DFT results

1. zinc-blende Si$_{0.5}$Ge$_{0.5}$ in F-43m, Ni-for-Si substitution, atomically ordered alloy, net magnetization 1 μB/cell (q = -1), 2 μB/cell (q = -2): DD-r²SCAN (remark: the spin is unsure) mass-weighted atomic displacement between the relaxed -1 and -2 charge states 2.00 amu^½ Å, largest atom displacement on changing charge state, -1/-2 0.08 Å
2. the CsCl-type RhAl(110) / 3.2 O atoms per nm² / CsCl-type RhAl(110) junction, listed from the bottom up, close-packed rows parallel: DFT-PBEsol (remark: the same calculation in r2SCAN missed its lab check; an idealized interface; the parted faces rebuild) work of separation at the weakest cut 3.37 J/m²
3. second transition state in the aqueous cleavage of the Si-O bond of Si(OH)3-OZr(OH)3 (a cluster model of a silicate of Zr) by OH⁻, 3 further explicit waters, etchant at 1 mol/L, associative path; at this point: H transfer: B3LYP-D4/C-PCM Si–O(leaving group) distance 1.721 Å, imaginary frequency magnitude 376 cm⁻¹
4. clean monoclinic HfO$_{2}$(-111), ordered monolayer of the phosphonic acid C8H19O3P (R-PO(OH)2 → RPO3H* + H*, R = octyl, H* on a surface anion), areal density 4.58 nm⁻², 2-molecule supercell: r²SCAN+rVV10 on rev-vdW-DF2 geometries (remark: not checked against measurements; a proton has passed between the heads, so the equation gives their average form) energy of reaction per attached molecule starting from the unfunctionalised substrate and the gas (negative if downhill) -3.52 eV
5. non-crystalline HfSiO$_{4}$, reaction Si-O + H2 → Si-H + H-O of one molecule with one Si-O bond, for cleavage of an individual 1.62 Å Si–O bond chosen for a low-lying transition state, target Si bearing 4 O, departing O shared by 1 Si and 2 Hf at 98° and 155° to that bond: PBE0-D3(BJ) on r²SCAN+rVV10 geometries (remark: the same calculation in r2SCAN+rVV10 missed its lab check on reaction energies; a learned potential made the glass; other bonds change too; the search is unsure in glasses with a metal; the attacked bond doesn't fully break) energy change on reaction, starting from the free gas and the gas-free glass (negative when favoured) 0.65 eV
6. the reaction SiH3SiH2* → SiH3* + SiH2* on W(110): r²SCAN+rVV10//rev-vdW-DF2 (remark: the same calculation in rev-vdW-DF2 missed its lab check; an adsorbate has partly split; the path may rise further; the barrier may be far too high, as the path may not begin at the reactant's lowest pose; only an estimate, as no saddle converged; further bonds break past the saddle) E$_{TS}$ − E$_{IS}$, with the adsorbed reactant as initial state 2.50 eV
7. non-polar Pbcn phase of Hf$_{0.5}$Zr$_{0.5}$O$_{2}$ with 12.5% of the cations replaced by Sc and 12.5% by Nb, zero external stress, random alloy modelled by one Hf$_{12}$Zr$_{12}$Sc$_{4}$Nb$_{4}$O$_{64}$ SQS: r²SCAN+rVV10 (remark: not checked against measurements) minimum pseudocubic lattice parameter 4.908 Å, length of the middle pseudocubic axis 5.188 Å, longest edge of the pseudocubic cell 5.696 Å
8. polar orthorhombic Hf$_{0.5}$Zr$_{0.5}$O$_{2}$ whose cation sites are 6.25% La and 3.12% Ti, with 1.56% of the O sites vacant to compensate, zero external stress, random alloy modelled by one Zr$_{15}$Hf$_{14}$La$_{2}$TiO$_{63}$ SQS: HSE06 on r²SCAN+rVV10 geometries (remark: not checked against measurements) theoretical bandgap energy (counting any defect levels) 4.66 eV
9. CdI2-type HfS$_{2}$, Mo interstitial defect: r²SCAN+rVV10 with HSE06 band edges (remark: a lower state may be missing) no-phonon line energy for electron trapping by the defect in charge state +3 1.05 eV, structural relaxation energy after a defect of charge +3 captures an electron 0.32 eV, average vibrational quantum for electron capture by a centre of charge +3 22 meV, lower-bound Huang-Rhys factor for capture of an electron by the defect with charge +3 14.9, classical CC-diagram barrier to nonradiative electron trapping by a defect of charge +3 0.40 eV, full width at half maximum of the emission band at 300 K for electron capture at charge +3 0.31 eV
10. a free-standing (110) film of 2 cation layers cut from tetragonal (P42/nmc) Hf0.5Zr0.5O2, indexed on a 3.6 × 3.6 × 5.2 Å cell, Hf and Zr in alternate planes, with 2 H2O taken up on each face per 26 Å² cell: HSE06 on r²SCAN+rVV10 geometries (remark: the same calculation in r2SCAN+rVV10 missed its lab check; the bare film was held to its symmetry) adsorption energy per H$_{2}$O relative to the bare film (negative if favorable) -2.494 eV
11. antiparallel WS$_{2}$-on-MoS$_{2}$ heterobilayer with AbA BaB stacking, sites lettered from the bottom, anions in capitals, strained to a common lattice, doped by two symmetric gates, carriers at 300 K, atoms held fixed, steps are vacuum above minus below, each extrapolated to the plane midway between the outermost atoms: r²SCAN+rVV10 (remark: this method missed its lab check) potential step at an electron density of 3×10¹³ cm⁻² 281.8 mV
12. In-Ga-O in the amorphous phase (In:Ga at. ratio 1:5), In atom (neighbours O at 2.08, 2.08, 2.17, 2.22 and 2.29 Å; H at 2.38 Å; nearest metal Ga at 3.06 Å; 2.38 Å from the defect) at an O vacancy holding two H (charge +1; as H2; the missing O was bonded to 1 In and 2 Ga; nearest metals Ga at 1.9 Å, Ga at 2.2 Å, In at 2.4 Å, Ga at 3.3 Å and Ga at 3.6 Å): HSE06 on r²SCAN geometries (remark: not checked against measurements; a learned potential made the glass; this method's Ga and In couplings were 30 to 70% too small in two measured radicals; the isotropic part lacks core polarization; this form is never the stable one in HSE06) A$_{iso}$(¹¹⁵In) 210 MHz, A$_{min}$(¹¹⁵In) (hyperfine principal value of smallest magnitude) 195 MHz, ¹¹⁵In HFCC (intermediate-magnitude principal component) 197 MHz, principal ¹¹⁵In hyperfine coupling constant of greatest magnitude 239 MHz
13. clean Ru(0001) surface, reaction Hf(NMe2)4 → Hf(NMe2)3* + NMe2* (Hf(NMe2)4 = tetrakis(dimethylamido)hafnium) at a full inhibitor layer of 3-hexyne (bound by hexyne → C6H9* + ½ H2; 3.2 per nm²), 1.57 nm² slab cell, gas phase at 10 Pa: transition-state theory on rev-vdW-DF2//r²SCAN+rVV10 (remark: not checked against measurements; from a constrained structure, not a true saddle; the final products' energy is unknown; with estimated vibrations) log10 of the site-normalised net rate (s⁻¹) at 150 °C, parallel reactions not considered -40.4, log10 of the site-normalised net rate (s⁻¹) at 250 °C, parallel reactions not considered -34.0, log10 of the site-normalised net rate (s⁻¹) at 350 °C, parallel reactions not considered -29.6
14. p(2×1)-O/Mo(110) (0.5 ML, threefold hollow), surface Mo atom (bonded to O and 10 Mo, and to N of the adsorbate; 1.0 Å below the adsorbate-free surface's top heavy atom) beside intact adsorbed NH3, at a coverage of 0.89/nm²: r²SCAN+rVV10 bonded Mo–O distance 2.12 Å, minimum bond distance r$_{min}$(Mo–Mo) 2.59 Å, largest bond length d(Mo–Mo) 3.26 Å, Mo–N(ads) bond length 2.30 Å
15. a-Al$_{2}$O$_{3}$ functionalized with OH at 7.2 groups/nm², In atom (bonded to 3 Cl, and to 3 O of the surface) of intact adsorbed InCl3, at a coverage of 0.90/nm²: HSE06 ΔSCF on r²SCAN+rVV10 geometries (remark: not checked against measurements; one small patch, and a learned potential made the glass; the surface is metastable, as it has a lower form; a bond of the surface opens) In 3d5/2 XPS peak shift in binding energy, referenced to In with 3 bonded Cl neighbours in InCl$_{3}$ vapour -2.84 eV
16. cubic SiC (111) in F-43m, 20.1 Å slab cleaved between layers 1.89 Å apart to expose Si and C on opposite faces, positions optimized in the 1×1 cell, uppermost silicon atom of the silicon face: DFT (r2SCAN) (remark: may depend on the slab's thickness) outward relaxation relative to the bulk-terminated position -0.01 Å, lateral displacement relative to the bulk-terminated position 0.00 Å, Bader charge 2.06 e, nearest Si–C separation 1.881 Å, magnetic moment on the atom 0.27 μ_B